DFT results

With r2SCAN, we obtain for a neutral O vacancy (next to 2 Al) in Ba2AlNbO6 (space group P4/mmm) (40-atom cell) (remark: doubtful: the moment doesn't fit the electron count, so bands are partly filled on this k-mesh) a net spin moment of the cell of 0.889 μB and a largest spin moment on one atom of 0.127 μB.
With HSE06, we obtain for Sb substituting for Si in Sr3SiO (space group Imma) (1 in 8) (remark: doubtful) a net spin moment of the cell of 1 μB.